[Hg(C₂HO₄)(H₂O)₅]⁺(aq) (octahedral, singlet, ligand bound by 1 carboxyl O, protonated at carboxyl O; ligand, in any protonation state: oxalate) was studied in B3LYP-D4/C-PCM with no outer waters, where its distance from the Hg center to the coordinated carboxyl oxygen equals 2.321 angstrom, its d_min(Hg–OH2) equals 2.403 angstrom and its maximum Hg–O(water) bond length equals 2.460 angstrom.